First-principles data

At the MACE-MPA-0 (machine-learned potential) level, V6NiSi [Pm-3] shows a lowest optical phonon frequency at Γ (imaginary shown as negative) of 105.7 cm⁻¹.

According to MACE-MPA-0 (machine-learned potential), SnGeO3 [C2/c] has a lowest optical phonon frequency at Γ (imaginary shown as negative) of 42.76 cm⁻¹.

At the PBE+D3(BJ) level, ordered In$_{0.5}$Ga$_{0.5}$S [No. 187] shows a lowest optical phonon frequency at Γ (imaginary shown as negative) of 26.34 cm⁻¹.

At the r2SCAN level, SnZrO$_{3}$ [No. 221] (external pressure of 5 GPa) shows a lowest optical phonon frequency at Γ (imaginary shown as negative) of -204.5 cm⁻¹.

According to PBE, wurtzite ZnS has a lowest optical phonon frequency at Γ (imaginary shown as negative) of 66.98 cm⁻¹.

At the MACE-MPA-0 (machine-learned potential) level, YTiSi [No. 129] shows a lowest optical phonon frequency at Γ (imaginary shown as negative) of 112.7 cm⁻¹.

At the PBEsol level, β-tin Si [No. 141] (uniaxial strain ∥ [110]: +4.5%, transverse dimensions constant) shows a lowest optical phonon frequency at Γ (imaginary shown as negative) of 119.4 cm⁻¹.

According to EAM (force field), CoTiNiAl [Pmmm] has a lowest optical phonon frequency at Γ (imaginary shown as negative) of -64.64 cm⁻¹.

At the rigid-ion Morse (force field) level, SrMgTi$_{2}$O$_{6}$ [No. 225] shows a lowest optical phonon frequency at Γ (imaginary shown as negative) of -172.4 cm⁻¹.

At the SevenNet-l3i5 (machine-learned potential) level, AcH2 [Fm-3m] (-2.25% uniaxial strain along [111], other dimensions held) shows a lowest optical phonon frequency at Γ (imaginary shown as negative) of 721.2 cm⁻¹.

According to EAM (force field), Fe$_{2}$Co$_{3}$Pt$_{3}$ [No. 166] has a lowest optical phonon frequency at Γ (imaginary shown as negative) of 84.03 cm⁻¹.

According to vdW-DF-C09, a 2D sheet of P has a lowest optical phonon frequency at Γ (imaginary shown as negative) of 111.2 cm⁻¹.

According to PET-OMAD-S (machine-learned potential), Ga2BC2 [I4/mmm] has a lowest optical phonon frequency at Γ (imaginary shown as negative) of 102.9 cm⁻¹.

At the PBEsol level, a sheet of ZrSnSe4 shows a lowest optical phonon frequency at Γ (imaginary shown as negative) of 16.46 cm⁻¹.

At the PBE level, TiVW$_{2}$ [No. 10] shows a lowest optical phonon frequency at Γ (imaginary shown as negative) of 126.0 cm⁻¹.

According to SevenNet-l3i5 (machine-learned potential), TiTaCoAl$_{5}$ [No. 123] has a lowest optical phonon frequency at Γ (imaginary shown as negative) of -36.00 cm⁻¹.

According to r2SCAN+rVV10, Ba2AlTaO6 [Fm-3m] has a lowest optical phonon frequency at Γ (imaginary shown as negative) of 143.2 cm⁻¹.

At the PBE level, HfSi$_{3}$C$_{4}$ [No. 156] shows a lowest optical phonon frequency at Γ (imaginary shown as negative) of 55.96 cm⁻¹.

According to PBE, antiperovskite Sr3SnO [Pm-3m] (-2% uniaxial strain along [110]) has a lowest optical phonon frequency at Γ (imaginary shown as negative) of 73.36 cm⁻¹.

According to PBEsol, Cu$_{2}$AuIn [No. 216] has a lowest optical phonon frequency at Γ (imaginary shown as negative) of 103.1 cm⁻¹.

At the LDA level, a sheet of GeSe (-2% biaxial strain in its plane) shows a lowest optical phonon frequency at Γ (imaginary shown as negative) of 76.12 cm⁻¹.

According to WC, a 2D sheet of CdBrI (both in-plane lattice constants changed by -0.8%) has a lowest optical phonon frequency at Γ (imaginary shown as negative) of 66.18 cm⁻¹.

At the GFN1-xTB (tight binding) level, Al6P5As [P3m1] shows a lowest optical phonon frequency at Γ (imaginary shown as negative) of 47.67 cm⁻¹.

At the rigid-ion Morse (force field) level, GeSi3O8 [C2] shows a lowest optical phonon frequency at Γ (imaginary shown as negative) of 87.76 cm⁻¹.